DFT results

r²SCAN+rVV10 gives Fm-3m SrCl2(111) on R-3m Ca2PI(0001) an ideal work of separation of 0.457 J m⁻², a shortest interfacial contact distance of 2.94 angstrom and an interfacial dipole of -0.770 eV.
r2SCAN gives orthorhombic AlV5C2 in Immm a r²SCAN work of adhesion Wad with MgO(001) of 1.13 J m⁻².
r²SCAN+rVV10 predicts that the RbO(011)/CsO(010) interface, lattice match 3 has an ideal work of separation of 0.242 J m⁻², a shortest interfacial contact distance of 2.70 angstrom and an interfacial dipole of -0.000362 eV.
HSE06 + spin-orbit coupling predicts that the In0.1875Ga0.8125As0.25Sb0.75/Al0.875Ga0.125As0.0625Sb0.9375 heterojunction, strained to GaSb (001) has a conduction band offset Ec(Al0.875Ga0.125As0.0625Sb0.9375) − Ec(In0.1875Ga0.8125As0.25Sb0.75) of 0.786 eV, a valence band offset Ev(In0.1875Ga0.8125As0.25Sb0.75) − Ev(Al0.875Ga0.125As0.0625Sb0.9375) of 0.344 eV, a calculated Eg(In0.1875Ga0.8125As0.25Sb0.75) of 0.313 eV and a calculated Eg(Al0.875Ga0.125As0.0625Sb0.9375) of 1.44 eV.
r²SCAN+rVV10 gives the KBrO3(11-20)/SbI3(0001) interface an ideal work of separation of 0.177 J m⁻², a shortest interfacial contact distance of 3.08 angstrom and an interfacial dipole of -0.00436 eV.
HSE06 + spin-orbit coupling gives the ZnCdSe (Zn fraction 0.3125)/ZnMgSe (Zn fraction 0.375) heterojunction, strained to InP (001) a conduction band offset Ec(Zn0.375Mg0.625Se) − Ec(Zn0.3125Cd0.6875Se) of 0.816 eV, a valence band offset Ev(Zn0.3125Cd0.6875Se) − Ev(Zn0.375Mg0.625Se) of 0.536 eV, a calculated Eg(Zn0.3125Cd0.6875Se) of 1.56 eV and a calculated Eg(Zn0.375Mg0.625Se) of 2.91 eV.
r²SCAN+rVV10 gives the SnO2(110)/LuVO4(100) interface an ideal work of separation of 1.34 J m⁻², a shortest interfacial contact distance of 1.80 angstrom and an interfacial dipole of 0.783 eV.
r²SCAN+rVV10 predicts that the Mo3Si(111)/CaZn2P2(0001) interface (remark: this method failed a lab check: work of separation) has an ideal work of separation of 3.18 J m⁻².
HSE06 with r²SCAN's spin-orbit shift gives a bilayer with TeO2 on top of ZrNBr a calculated Eg(ZrNBr) of 2.58 eV and a calculated Eg(TeO2) of 3.67 eV.
r2SCAN gives orthorhombic Ta5B6(010) in Cmmm a surface energy σ of 3.2 J m⁻².
r²SCAN+rVV10 with HSE06 band edges gives Fm-3m K2Te(111) on Cmcm Ta3N5(110) a valence band offset Ev(K2Te) − Ev(Ta3N5) of 0.427 eV and a conduction band offset Ec(K2Te) − Ec(Ta3N5) of 0.973 eV.
a dielectric-dependent hybrid + spin-orbit coupling gives PbSnO3/Ba0.5Pb0.5HfO3 on Ba0.5Pb0.5HfO3(001) a valence band offset Ev(PbSnO3) − Ev(Ba0.5Pb0.5HfO3) of 0.0205 eV, a calculated Eg(PbSnO3) of 2.95 eV and a calculated Eg(Ba0.5Pb0.5HfO3) of 4.49 eV.
r²SCAN+rVV10 predicts that the ZnSiO3(110)/SiC(110) (F-43m) interface has an ideal work of separation of 2.35 J m⁻², a shortest interfacial contact distance of 1.63 angstrom and an interfacial dipole of 0.464 eV.
r2SCAN predicts that tetragonal ZnSbP in P4_12_12 has a density ρ of 4.77 g/cc, a decomposition energy ΔEd (compound minus competing phases) of 50 meV per atom and an atomisation energy per atom of 2.63 eV per atom.
r2SCAN predicts that amorphous Al0.9Si0.1O0.94N0.4 on 4H-SiC (remark: a learned potential made the glass) has an insulator density of 2.85 g/cc and a high-frequency dielectric constant of the insulator of 3.05.
r²SCAN+rVV10 with HSE06 band edges gives Pm-3m LaAlO3(110) on C2/c BiO2(100) a valence band offset Ev(LaAlO3) − Ev(BiO2) of 0.301 eV and a conduction band offset Ec(LaAlO3) − Ec(BiO2) of 2.86 eV.
r2SCAN predicts that the BP(110)/HfC interface has a γ_int of 1.15 J m⁻².
r²SCAN+rVV10 gives the hexagonal Co(10-11)/AlN(10-10) interface a shortest interfacial contact distance of 2.13 angstrom and an interfacial dipole of 0.696 eV.
r2SCAN gives AuCu3-type In3Y in Pm-3m a net spin moment of 0.0 μB per atom.
r²SCAN with hybrid band edges predicts that the a-La2Si2O7–GaN interface (remark: a learned potential made the glass) has a valence-edge offset (hole barrier) of 0.967 eV.
r²SCAN+rVV10 gives the Pt(111)/Ga7Te10(01-12) interface a shortest interfacial contact distance of 2.38 angstrom and an interfacial dipole of 0.886 eV.
r²SCAN+rVV10 predicts that the SrS(100)/PbZrO3(001) interface has an ideal work of separation of 1.74 J m⁻², a shortest interfacial contact distance of 2.61 angstrom and an interfacial dipole of 0.269 eV.
r²SCAN+rVV10 gives the Ca4As2O(101)/KNdTe2(0001) interface an ideal work of separation of 0.794 J m⁻², a shortest interfacial contact distance of 3.16 angstrom and an interfacial dipole of 1.50 eV.
HSE06 + spin-orbit coupling gives the AlAsP (P fraction 0.125)/ZnSTe (Te fraction 0.625) heterojunction, strained to ZnSe0.9375Te0.0625 (110) a valence band offset Ev(AlAs0.875P0.125) − Ev(ZnS0.375Te0.625) of -0.268 eV, a calculated Eg(AlAs0.875P0.125) of 1.97 eV and a calculated Eg(ZnS0.375Te0.625) of 1.92 eV.
r²SCAN+rVV10 gives the TiSi2(010) (Cmcm)/monoclinic HfO2(10-1) interface, lattice match 2 (remark: this method failed a lab check: work of separation) an ideal work of separation of 2.21 J m⁻².
r²SCAN+rVV10 predicts that the SrO(100)/Ba4As2O(001) interface has an ideal work of separation of 0.526 J m⁻², a shortest interfacial contact distance of 2.70 angstrom and an interfacial dipole of -0.767 eV.
r²SCAN+rVV10 with HSE06 band edges predicts that HfSiS(001)/CaWO4(101) (remark: this method failed a lab check: a barrier's change between two metals on one substrate) has an electron Schottky barrier of 3.20 eV and a hole Schottky barrier of 2.38 eV.
r²SCAN+rVV10 with HSE06 band edges gives Fe(110)/CuAlSe2(110) (remark: this method failed a lab check: a barrier's change between two metals on one substrate) an electron Schottky barrier of 0.798 eV and a hole Schottky barrier of 1.51 eV.
r²SCAN+rVV10 predicts that the BaF2(111)/PbF2(111) interface has an ideal work of separation of 0.781 J m⁻², a shortest interfacial contact distance of 2.57 angstrom and an interfacial dipole of -0.341 eV.
r²SCAN+rVV10 gives the LiF(100)/Bi12SiO20(100) interface, lattice match 2 an ideal work of separation of 0.427 J m⁻², a shortest interfacial contact distance of 1.92 angstrom and an interfacial dipole of -0.0971 eV.
r²SCAN+rVV10 with HSE06 band edges gives Zr3O(0001)/AlN(11-20) (remark: this method failed a lab check: a barrier's change between two metals on one substrate) an electron Schottky barrier of 2.24 eV and a hole Schottky barrier of 3.41 eV.
r2SCAN predicts that the Ge(110)/TaGe2 interface has a γ_int of 1.04 J m⁻².